[r2SCAN+rVV10] GeS2 glass, reaction S-S + NH3 → S-NH2 + H-S of one molecule with one S-S bond, at one 2.05 Å bond picked for a low transition state and for a low product, with the attacked S bonded to 1 S and 1 Ge, and the leaving S to 1 S and 1 Ge at an angle of 104° to the bond, in the product (remark: a learned potential made the glass; other bonds change too): partial charge of the attacked sulfur from Bader analysis = 0.04 e, atoms-in-molecules (AIM) net charge of the leaving sulfur = -0.31 e, net Bader charge on the reacting molecule's N = -1.24 e, QTAIM charge of the transferred H atom = 0.00 e
[r2SCAN] interstitial hydrogen in amorphous indium titanium oxide (In:Ti = 5:1), charge -1, as a hydroxyl whose O is bonded to Ti at 2.19 Å, In at 2.19 Å, In at 2.49 Å, In at 2.58 Å, with the next O 1.79 Å from H (remark: a learned potential made the glass; this method's wavenumbers just missed their lab check): harmonic ν(O-H) = 3515 1/cm, d_O-H = 0.976 Å, QTAIM charge of H = 0.58 e
[r2SCAN] Ga-doped zinc-blende Zn0.67Mg0.33O (8.33% of cation sites) with 4.17% compensating cation vacancies, stress-free, one quasi-random Zn26Mg16Ga4O48 cell (remark: the same calculation in HSE06 missed its lab check): calculated E_g (counting any defect levels) = 1.63 eV
[r2SCAN] S-decorated O vacancy close to the interface of Si4O5N2 on Si(001), 0.3 Å into the amorphous Si4O5N2 from interface 1 (remark: one site in one model; not checked against measurements): energy gain on capture of a free S atom (positive if bound) without change of the charge state 0 = 3.94 eV, sulfur binding energy referenced to the free atom for a Fermi level at the silicon valence band edge (positive when bound) = 3.94 eV, binding energy relative to an isolated S atom with the Fermi level at Si midgap (positive = bound) = 3.94 eV, E_bind (isolated S atom reference, E_F = E_CBM(Si), > 0 if bound) = 3.94 eV
[DD-PBE0 on HSE06 geometries] alpha-aluminium oxide [R-3c], cobalt replacing aluminum, charge +1, spin 1/2, about C3 symmetry, nucleus: Al with 6 O at 1.84 to 1.98 Å, 2.8 Å from the atom with the most spin, mean of 3 alike (remark: the sign means little, as η is near 1): ²⁷Al quadrupolar coupling constant = -1.93 MHz
[transition-state theory on HSE06-D3(BJ)//r2SCAN+rVV10] otherwise uncovered (110) surface of InSb, reaction H* + H* → H2(g) (recombinative desorption) at two bonded surface atoms (In-H and Sb-H), 1.80 nm² cell (remark: r2SCAN+rVV10 missed its lab check on barriers): log10(k/s⁻¹) at 300 °C = 2.8, log10(k/s⁻¹) at 400 °C = 4.3, log10(k/s⁻¹) at 500 °C = 5.5
[PBEsol ΔSCF on r2SCAN+rVV10 geometries] AlN(0001) with 3/4 ML of F (1 ML = one per top-layer Al atom), C atom (bonded to 3 H and Si; one of 2 alike) of intact adsorbed SiMe3(NMe2), coverage 1.00 per nm² (remark: its lab check passed, but had no case like this; the slab has an unscreened polarization field; the slab's own field lowers the top's lines by roughly 0.55 eV against the substrate's; a bond of the surface opens): C 1s binding energy (referenced to the vacuum level of the adsorbate-free surface, calibrated to one measured line) = 289.78 eV
[r2SCAN ΔSCF on r2SCAN+rVV10 geometries] adsorbate-free Ir(111), C atom (bonded to 2 H and 2 C; one of 5 alike) of intact adsorbed (1,5-cyclooctadiene)(ethylcyclopentadienyl)iridium, coverage 0.63 per nm² (remark: its lab check passed, but had no case like this; partly dissociated, with a bond stretched by over 18%): E_B(C 1s) (E_F = 0, calibrated to one experimental line) = 284.08 eV
[r2SCAN on r2SCAN+rVV10 geometries] adsorbate-free Cu(100), adsorbed product of the step Ti(NMe2)4 → Ti(NMe2)3* + NMe2*, coverage 0.99 per nm² (remark: the product may have lower forms): Φ (with adsorbate) = 3.13 eV
[r2SCAN+rVV10] F-substituted OH/Si(111) (one OH atop each outermost Si, 2.6 OH per nm² replaced), reaction OH(surface) + 1/2 F2(g) → F(surface) + 1/2 O2(g) + 1/2 H2(g), 1.15 nm² cell (remark: this method missed its lab check on metals): average ΔE of reaction over the coverage range from zero to the present coverage = -0.66 eV
[HSE06] N on Si's site with added H near the interface of pseudomorphic Si0.75Ge0.25 on Si(001), 3.1 Å into the Si0.75Ge0.25 from interface 1 (remark: one site in one model): spin-only total magnetic moment of the supercell, charge state 0 = 0.00 μ_B
[r2SCAN+rVV10] antipolar orthorhombic (Pbca) ZrO2 with Y on 12.5% of the cation sites, Ge on 6.25% of the cation sites and compensating vacancies on 3.12% of the O sites, stress-free, one quasi-random Zr26Y4Ge2O62 cell: mean Y charge state from Bader partitioning, positive for electron loss = 2.26 e, mean Zr charge state from Bader partitioning, positive for electron loss = 2.68 e, mean Ge charge state from Bader partitioning, positive for electron loss = 2.48 e, mean O charge state from Bader partitioning, positive for electron loss = -1.35 e
[one-shot HSE06 on r2SCAN+rVV10 orbitals and geometries] T-phase (P42/nmc) HfO2 (001) film with 2 layers of metal ions and vacuum on both sides, indexed on a 3.6 × 3.6 × 5.2 Å cell, with 2 H2O taken up on each face per 25 Å² cell (remark: the same calculation in r2SCAN+rVV10 missed its lab check; it may have no barrier to the lower form; only metastable): surface formation energy (mean of both faces, relative to the crystal and free H2O at 0 K) = 0.15 J/m2
[HSE06] zinc-blende SiGe [F-43m], silver replacing silicon, an ordered alloy, charge +1, spin 1, about Cs symmetry, nucleus: Si with 4 Ge at 2.38 to 2.40 Å, 6.21 Å from the atom with the most spin, mean of 2 alike (remark: the isotropic part lacks core polarization): weakest principal silicon-29 hyperfine coupling = 0.15 MHz, ²⁹Si principal hyperfine coupling constant (intermediate in magnitude) = -0.34 MHz, ²⁹Si HF tensor principal value A_ii (largest in magnitude) = -6.32 MHz
[r2SCAN] Ge-Ge + F complex at a regular bond near the nitrided GeO2/Ge(001) interface, 1.1 Å into the Ge from interface 2 (remark: one site in one model; one charge is only metastable; the passivant doesn't stay bonded at the defect; the same calculation in HSE06 missed its lab check): thermodynamic charge-state transition energy (0/-1) from the top of the germanium valence band = -0.20 eV
[r2SCAN] carborundum [F-43m], N_Si substitutional defect at a 30° Shockley partial with Si core, Burgers vector 1/6⟨112⟩, line along ⟨110⟩, glide plane (111), core structure: glide set, with its core atoms paired along the line, one defect per 12.3 Å of line (remark: this method missed its lab check in Si): E_b to the dislocation (q = +1, E_b > 0 attractive) = 2.92 eV, E_b to the dislocation (q = 0, E_b > 0 attractive) = 3.31 eV
[HSE06//r2SCAN+rVV10] initially bare α-MoO3(010), after replacing 1.5 O per nm² by S, 1.29 nm² cell (remark: the slab may be too thin): VBM of the upper half of the slab vs. vacuum = -8.62 eV, conduction band minimum of the slab's upper half relative to vacuum = -5.93 eV
[PBEsol] Ti at the Σ9 (114)[1-10] symmetric tilt grain boundary in bcc W, one solute atom per 0.85 nm² (remark: only its sign in r2SCAN was checked against measurements): Rice-Wang strengthening energy per solute atom (positive = strengthening, negative = embrittling), solute in its most stable site on either fracture surface = -0.20 eV
[ωB97M-V//r2SCAN+rVV10] bare r-GeO2(110) (r = rutile), reaction Ge(acac)* + Hacac(g) → Ge(acac)2* + H* (on O) at a top Ge atom (originally bonded to 5 O), 1.43 nm² cell (remark: not checked against measurements; a state may be metastable; sensitive to the slab's thickness): reaction energy of the ligand uptake step = 0.03 eV
[rev-vdW-DF2] Ru(10-11) with one top-layer Ru atom replaced by Ni: Ni z-coordinate relative to the top atoms of the clean slab (positive towards vacuum) = -0.06 Å, Ni offset from the lattice site = 0.06 Å, Ni–Ru NN distance = 2.52 Å, AIM atomic charge q_Ni = -0.03 e, maximum displacement of the host atoms = 0.04 Å
[r2SCAN] C_Si near the 4H-SiC(11-20)/SiO2 interface, 2.0 Å into the amorphous SiO2 from interface 2, at a site bonded to 1 C + 3 O, Fermi level at the VBM of 4H-SiC, against graphite and Si (remark: one site in one model; not checked against measurements): E_f (q = +1) = 5.88 eV, E_f (q = 0) = 6.67 eV
[r2SCAN] Ga2O3 in the amorphous phase, Ga atom (bonded to 4 O; 3.58 Å from the defect) at an O vacancy (charge +2; the missing O was bonded to 2 Ga; nearest metals Ga at 2.5 Å, Ga at 2.9 Å, Ga at 3.2 Å, Ga at 3.4 Å and Ga at 3.6 Å) (remark: such values missed their lab check; a learned potential made the glass; includes a lasting rearrangement of the glass): C_Q (e²qQ/h) of ⁷¹Ga = -16.8 MHz, quadrupole asymmetry parameter η = 0.67
[HSE06 ΔSCF] Al2SiO5-covered GaN(0001), N atom (bonded to 1 Si at 1.89 Å and 3 Ga at 1.95 to 1.98 Å; bonded to the added Si; 1.6 Å into the GaN from the interface at the Ga face (0001) of GaN) at a Ga dangling bond (backed by three N) with Si in place of the Ga (charge 0; 0.7 Å into the GaN from the interface at the Ga face (0001) of GaN) in a stack (remark: atoms' shifts narrowly missed their lab check; one small model of the interface): change in the same atom's N 1s binding energy on introducing the defect = 0.20 eV
[r2SCAN-D4/SMD//B3LYP-D4 with no outer waters] MoO(OH)3(H2O) + H4SiO4 = MoO(H3SiO4)(OH)2(H2O)2 (aqueous), ligand, in any protonation state: silicate (remark: not checked against measurements, and ωB97M-V/SMD's mean absolute error on binding constants is 9.3 log units): decimal logarithm of the equilibrium constant K at 25 °C = 0.2
[harmonic transition-state theory on optB88-vdW//rev-vdW-DF2] the reaction Al(acac)I2* → Al(acac)I* + I* on Al-terminated Ni2Al3(10-11), acac: acetylacetonate (remark: the same calculation in rev-vdW-DF2 missed its lab check on barriers; no saddle, as the path falls straight to the products): log10(k_1/s⁻¹), forward step, T = 200 °C = 11.8, log10(k_1/s⁻¹), forward step, T = 300 °C = 11.9, log10(k_1/s⁻¹), forward step, T = 400 °C = 12.0, log10 k_b (s⁻¹ per site, unit coverages) at 300 °C = 5.6, log10 γ at 300 °C, γ = reaction probability per gas-surface collision = 0.0
[r2SCAN on r2SCAN+rVV10 geometries] fluorinated bixbyite In2O3(111), with 3.4 bridging F per nm², reacted SiMe3Cl (split into C3H9FSi (with F from the slab, with no bond to the surface) and Cl (on In)), coverage 0.56 per nm² (remark: other products may be lower): change in the vacuum energy level from the adsorbate-free to the adsorbate-covered surface = -0.51 eV
[r2SCAN + T-matrix] ZnInGaO4 [R3m], Co on Zn's site, ordered model, charge +1, 4 unpaired electrons (remark: not checked against measurements; the defect's scattering is probably a little low; a charged defect's resonance can depend on the cell's size; leaves out scattering by the defect's spin or reorientation; the change in the bonds probably reaches beyond the atoms calculated; the real, disordered material conducts heat much less well): lowest phonon scattering resonance frequency (sharp or broad) from phase-shift analysis = 5.4 THz
[r2SCAN+rVV10 on r2SCAN geometries] Ta_i in amorphous In2O3, charge +5, mean over cells (remark: not checked against measurements; a learned potential made the glass; a saddle is unconfirmed; a lower path may be missing): migration energy barrier to a distance of 10 Å, referenced to the lowest site = 7.59 eV
[r2SCAN] NbN [P-6m2], Ga migration by the vacancy mechanism, on N's site, paired with a vacancy of N (remark: not checked against measurements): vacancy–solute binding energy, positive for attraction = 0.54 eV
[HSE06] NH3 substituting for Se in freestanding monolayer 2H-WSe2 (remark: the same atoms are lower as another defect; such sites, shapes and spins missed their lab check): M_tot (spin only, q = +2) = 0.0 μ_B, M_tot (spin only, q = +1) = 1 μ_B, M_tot (spin only, q = 0) = 0.0 μ_B, M_tot (spin only, q = -1) = 1 μ_B
[rev-vdW-DF2] unpassivated (110) face of rutile-structured TiO2, ordered monolayer of the phosphonic acid C7H9O3P (R-PO(OH)2 → RPO3H* + H*, R = benzyl, H* on a surface anion), 2.61 molecules per nm², 1 per cell (remark: this kind of calculation missed its lab check; sensitive to the slab's thickness; such changes were mostly too negative): WF shift vs. uncoated substrate (flat-band vacuum-level step) = -1.23 eV
[rev-vdW-DF2] β-Si3N4(0001) functionalized with NH2 at 6.0/nm² and NH at 6.0/nm², band of the twist of CH2 bonded to two C (the higher in wavenumber of 2 such; one mode per cell) at the reacting site after the step Ru(chd)(CO)3 → Ru(chd)(CO)2* + CO (chd = 1,3-cyclohexadiene), 1.5 nm² cell (remark: not checked against measurements; the product may have lower forms): integrated IR absorption intensity per cell, polarised along the surface normal = 0.0 km/mol